Computed values

DFT (r2SCAN) run on CuGa2Pd4Y (space group #166) finished: n(Y 4d) per atom summed over filled states = 1.8, mean energy of the filled yttrium 4d states measured from the Fermi level = -2.67 eV, n(Pd 4d) per atom summed over filled states = 9.3, mean energy of the filled palladium 4d states measured from the Fermi level = -3.45 eV, n(Cu 3d) per atom summed over filled states = 9.7, mean energy of the filled copper 3d states measured from the Fermi level = -2.64 eV
DFT (r2SCAN) run on Ga4IrLa (space group #63) finished: n(La 5d) per atom summed over filled states = 2.3, mean energy of the filled lanthanum 5d states measured from the Fermi level = -2.65 eV, n(La 4f) per atom summed over filled states = 0.2, mean energy of the filled lanthanum 4f states measured from the Fermi level = -1.66 eV, n(Ir 5d) per atom summed over filled states = 8.0, mean energy of the filled iridium 5d states measured from the Fermi level = -2.93 eV
DFT (r2SCAN) run on LiAsF6·H2O (space group Imma) finished: n(O 2p) per atom summed over filled states = 5.0, occupied O 2p band center relative to the valence band maximum = -2.22 eV, n(F 2p) per atom summed over filled states = 5.6, occupied F 2p band center relative to the valence band maximum = -2.62 eV
DFT (r2SCAN) run on Ag2Ge2Sr (space group #139) finished: n(Ag 4d) per atom summed over filled states = 9.8, mean energy of the filled silver 4d states measured from the Fermi level = -5.04 eV, n(Ge 4s) per atom summed over filled states = 1.6, mean energy of the filled germanium 4s states measured from the Fermi level = -8.59 eV, n(Ge 4p) per atom summed over filled states = 3.4, mean energy of the filled germanium 4p states measured from the Fermi level = -2.65 eV
DFT (r2SCAN) run on Cu3GaPt4 (space group #139) finished: n(Pt 5d) per atom summed over filled states = 9.1, mean energy of the filled platinum 5d states measured from the Fermi level = -3.23 eV, n(Cu 3d) per atom summed over filled states = 9.7, mean energy of the filled copper 3d states measured from the Fermi level = -2.41 eV, n(Ga 4s) per atom summed over filled states = 1.2, mean energy of the filled gallium 4s states measured from the Fermi level = -7.50 eV
DFT (r2SCAN) run on V2WIr5 (space group Pbam) finished: n(V 3d) per atom summed over filled states = 3.8, mean energy of the filled vanadium 3d states measured from the Fermi level = -2.35 eV, n(W 5d) per atom summed over filled states = 4.9, mean energy of the filled tungsten 5d states measured from the Fermi level = -3.15 eV, n(Ir 5d) per atom summed over filled states = 7.9, mean energy of the filled iridium 5d states measured from the Fermi level = -3.70 eV
r2SCAN+U run on AgFe(CO3)2 (space group R-3) finished: n(Ag 4d) per atom summed over filled states = 9.9, occupied Ag 4d band center relative to the valence band maximum = -1.08 eV, n(Fe 3d) per atom summed over filled states = 5.6, occupied Fe 3d band center relative to the valence band maximum = -6.70 eV, n(C 2p) per atom summed over filled states = 1.4, occupied C 2p band center relative to the valence band maximum = -7.18 eV
DFT (r2SCAN) run on Cu6Ga5Zr3 (space group #71) finished: n(Zr 4d) per atom summed over filled states = 3.1, mean energy of the filled zirconium 4d states measured from the Fermi level = -2.14 eV, n(Cu 3d) per atom summed over filled states = 9.7, mean energy of the filled copper 3d states measured from the Fermi level = -3.43 eV, n(Ga 4s) per atom summed over filled states = 1.2, mean energy of the filled gallium 4s states measured from the Fermi level = -7.15 eV
DFT (r2SCAN) run on Ga4La2RhZn3 (space group #115) finished: n(La 5d) per atom summed over filled states = 2.3, mean energy of the filled lanthanum 5d states measured from the Fermi level = -2.29 eV, n(La 4f) per atom summed over filled states = 0.2, mean energy of the filled lanthanum 4f states measured from the Fermi level = -1.60 eV, n(Rh 4d) per atom summed over filled states = 8.4, mean energy of the filled rhodium 4d states measured from the Fermi level = -2.24 eV
DFT (r2SCAN) run on P2SnZn (space group #115) finished: n(Zn 3d) per atom summed over filled states = 10, occupied Zn 3d band center relative to the valence band maximum = -6.84 eV, n(Sn 5s) per atom summed over filled states = 1.3, occupied Sn 5s band center relative to the valence band maximum = -8.38 eV, n(Sn 5p) per atom summed over filled states = 2.2, n(P 3p) per atom summed over filled states = 4.1
DFT (r2SCAN) run on La2IrPd3Sb4 (space group P-4m2) finished: n(La 5d) per atom summed over filled states = 2.1, mean energy of the filled lanthanum 5d states measured from the Fermi level = -2.50 eV, n(La 4f) per atom summed over filled states = 0.2, mean energy of the filled lanthanum 4f states measured from the Fermi level = -1.77 eV, n(Ir 5d) per atom summed over filled states = 8.2, mean energy of the filled iridium 5d states measured from the Fermi level = -2.51 eV
r2SCAN+rVV10 run on Sc4Bi2AsTe (space group P2/m) finished: n(Te 5p) per atom summed over filled states = 4.6, mean energy of the filled tellurium 5p states measured from the Fermi level = -4.49 eV
DFT (r2SCAN) run on TiW2AlC2 (space group P63/mmc) finished: n(Ti 3d) per atom summed over filled states = 2.8, mean energy of the filled titanium 3d states measured from the Fermi level = -4.18 eV, n(W 5d) per atom summed over filled states = 4.9, mean energy of the filled tungsten 5d states measured from the Fermi level = -3.89 eV, n(Al 3p) per atom summed over filled states = 2.2, mean energy of the filled aluminum 3p states measured from the Fermi level = -4.39 eV
DFT (r2SCAN) run on MgPd3Au4 (space group C222) finished: n(Pd 4d) per atom summed over filled states = 9.5, mean energy of the filled palladium 4d states measured from the Fermi level = -2.35 eV, n(Au 5d) per atom summed over filled states = 9.8, mean energy of the filled gold 5d states measured from the Fermi level = -4.37 eV
DFT (r2SCAN) run on N2SiSr (space group #33) finished: n(Si 3p) per atom summed over filled states = 1.2, occupied Si 3p band center relative to the valence band maximum = -4.62 eV, n(N 2p) per atom summed over filled states = 4.7, occupied N 2p band center relative to the valence band maximum = -2.56 eV
DFT (r2SCAN) run on Ag2BaIn2La2 (space group #166) finished: n(Ag 4d) per atom summed over filled states = 9.8, mean energy of the filled silver 4d states measured from the Fermi level = -4.71 eV, n(In 5s) per atom summed over filled states = 1.3, mean energy of the filled indium 5s states measured from the Fermi level = -5.38 eV, n(In 5p) per atom summed over filled states = 2.6, mean energy of the filled indium 5p states measured from the Fermi level = -1.26 eV